Computed values

compound & space group & system & theory & remark & result \\
\hline
ScBN2 & P4/mmm & - & rSCAN & - & volume 9.3 Å³/atom \\
Zn2SiGeP4 & Pc & - & HSE06@PBE & - & theoretical smallest direct gap 2.102 eV \\
Pt3PdSi4 & Pm & - & PBEsol & - & shortest distance from Pt to its first shell of neighbours 2.416 Å; longest distance from Pt to its first shell of neighbours 2.912 Å \\
δ′-NbN & P63/mmc & NiAs-type starting geometry & PET-OMat-S (machine-learned potential) & - & energy relative to the P63/mmc structure 135.0 meV/atom \\
TaNbCr4 & F-43m & (001) plane strained biaxially by -1% & PBEsol & - & density of states within about 0.2 eV of the Fermi level 1.024 states/eV per atom; energy relative to the unstrained cell 2.678 meV/atom; mean in-plane stress, positive in tension -3.149 GPa \\
InGa2AlO6 & R3 & R3 order with 54% unlike pairs & PBEsol & - & lattice constant a 5.069 Å; lattice constant c 13.59 Å; density 6.216 g/cm³; mean distance to the nearest neighbour 1.932 Å \\
CuAl & P4/mmm & constrained to the TiAl lattice & LDA (VWN) & - & density of states within about 0.2 eV of the Fermi level 0.423 states/eV per atom \\
GdFe4Si2 & P42/mnm & - & PBE+U & - & lattice constant a 7.132 Å; lattice constant c 3.732 Å \\
Al2PAs & P213 & - & PBE & doubtful & mean electronic relative permittivity 13.78; long-wavelength refractive index (mean over directions) 3.711 \\
TaNb3Se8 & P3m1 & - & PBE & doubtful & density of states within about 0.4 eV of the Fermi level 0.690 states/eV per atom \\
Pb2ZrNbO6 & Fm-3m & (001) plane strained biaxially by +0.8% & PBEsol & - & volume 13.8 Å³/atom \\
MoO2 & - & 2D sheet & RPBE & - & theoretical band gap 0.90 eV \\
NiCuAl2 & P4/mmm & - & SevenNet-0 (machine-learned potential) & doubtful: it relaxed to a cell whose proportions differ from the given one's by over 8% & elastic constant C44 43.73 GPa; Poisson's ratio (Hill average) 0.420; longitudinal speed of sound in a polycrystal 5.683 km/s; transverse speed of sound in a polycrystal 2.114 km/s; elastic Debye temperature 305.4 K \\
SnSi2 & P3m1 & - & PET-OMat-S (machine-learned potential) & - & volume 25.2 Å³/atom \\
In3Ga2P2As3 & R3m & +1% biaxial strain in (0001), no Poisson relaxation & r2SCAN+rVV10 & - & energy relative to the unstrained cell 2.456 meV/atom; mean in-plane stress, positive in tension 1.552 GPa \\
fluorite-type PtSn2 & - & - & PBE & - & density of states within about 0.2 eV of the Fermi level 0.356 states/eV per atom; mean Fermi velocity 9.087 10⁵ m/s; Drude plasma energy (mean over directions) 5.860 eV; resistivity times mean free path, ρλ (mean over directions) 13.95 10⁻¹⁶ Ω m² \\